Calculated properties

ThNF (No. 166), C incorporated on the N sublattice | HSE06 | (+/0) CTL above the VBM: 0.36 eV | (+/0) CTL below the CBM: 2.93 eV | (0/-) CTL above the VBM: 0.76 eV | (0/-) CTL below the CBM: 2.53 eV
CdAl4Sb4S (R3m), Al on Cd's site | HSE06 | (+/0) CTL above the VBM: 1.32 eV | (+/0) CTL below the CBM: 0.02 eV
InAgP2Se6 (No. 163), Ag-site vacancy | r2SCAN+rVV10 with HSE06 band edges (remark: further charges may be stable) | (0/-) CTL above the VBM: 0.52 eV | (0/-) CTL below the CBM: 0.93 eV
SrCaZnP2 (Cmc21), Zn vacancy | HSE06 | (2+/2-) CTL above the VBM: 0.22 eV | (2+/2-) CTL below the CBM: 0.78 eV